First-principles data

According to r2SCAN+rVV10, monoclinic cobalt palladium selenide (CoPd2Se6) (space group C2/m, no. 12) has a N(E_F) of 0.27 per eV per atom. According to DFT (r2SCAN), monoclinic barium strontium fluoride (BaSr2F8) (space group Cm, no. 8) has an electric field gradient V_zz at Ba of -9.51 ×10²¹ V/m², a Ba quadrupolar asymmetry parameter η_Q of 0.88, a magnitude of C_Q(Ba) of 54.3 MHz, a maximum barium nuclear quadrupole resonance (NQR) frequency of 30.5 MHz, an electric field gradient V_zz at Sr of 4.81 ×10²¹ V/m² and a Sr quadrupolar asymmetry parameter η_Q of 0.38. At the DFT (r2SCAN) level, HoH2 (space group Fm-3m) shows a closest Ho–H contact distance of 2.23 Å. At the DFT (r2SCAN) level, HfNbMo2 (space group P4/mmm) shows a volume-specific absorption cross-section σ_abs/V of a small sphere in H₂O (400–700 nm) of 15 μm²/μm³ and a volume-specific absorption cross-section σ_abs/V of a small sphere in H₂O (700–1350 nm) of 3.2 μm²/μm³. According to DFT (r2SCAN), tetragonal intermetallic Ta4CrRu3 (space group P4/mmm, no. 123) has a real dielectric function ε_1(633 nm) of 8.1 and an Im(ε) at 633 nm of 26. According to r2SCAN+U+rVV10, monoclinic potassium thallium iron iodide (KTlFe2I8) (space group C2/m, no. 12) has a magnetic moment per atom of 0.0 μB/atom. According to DFT (r2SCAN), cubic intermetallic Ta6MnAl (space group Pm-3, no. 200) has a reflectivity for light of wavelength 450 nm of 58 %, a reflectivity for light of wavelength 550 nm of 64 %, a reflectivity for light of wavelength 633 nm of 65 % and a reflectivity for light of wavelength 650 nm of 65 %. At the DFT (r2SCAN) level, TiWB (space group Cmcm) shows a C44 of 112 GPa, a C55 of 148 GPa and a C66 of 120 GPa. According to DFT (r2SCAN), cubic Hf3ZrBN3 (space group Pm-3m, no. 221) has a N(E_F) of 0.26 per eV per atom. According to hybrid DFT (HSE06), perovskite CaRhO3 (space group Pnma, no. 62) has a largest magnitude of the magnetisation integrated over one Rh-centred atomic sphere of 0.54 μB and a largest magnitude of the magnetisation integrated over one O-centred atomic sphere of 0.12 μB. According to DFT (r2SCAN), monoclinic actinium cobalt nitride (AcCoN3) (space group C2/m, no. 12) has a computed band gap of 0.7 eV. At the DFT (r2SCAN) level, orthorhombic intermetallic Hf2VFeAl2 (space group Amm2, no. 38) shows an average volume of hafnium atoms by Bader partitioning of 16.3 Å³, an average volume of vanadium atoms by Bader partitioning of 14.9 Å³, an average volume of iron atoms by Bader partitioning of 19.6 Å³ and an average volume of aluminum atoms by Bader partitioning of 15.5 Å³. At the DFT (r2SCAN) level, orthorhombic intermetallic Ti3WIr2 (space group Cmmm, no. 65) shows an average interband dielectric loss factor ε″ over the 800–2500 nm band of 40. At the DFT (r2SCAN) level, monoclinic intermetallic Ni2Pd4Pt3 (space group C2/m, no. 12) shows a D(E_F) with spin-orbit interaction of 0.96 per eV per atom. At the DFT (r2SCAN) level, trigonal potassium sodium aluminum fluoride (K3Na2AlF9) (space group P-3m1, no. 164) shows a net magnetization of 0.056 T and a spin polarization at E_F of -97 %. At the DFT (r2SCAN) level, V2Fe2Co2GeSi (space group P-4m2) shows a shear modulus G of 104 GPa, a Young's modulus of 272 GPa, a negative ratio of transverse to axial strain of 0.30, a crystallographic density D_x of 7.90 g/cm^3, a bulk modulus B of 230 GPa and a Ranganathan–Ostoja-Starzewski anisotropy index of 0.78.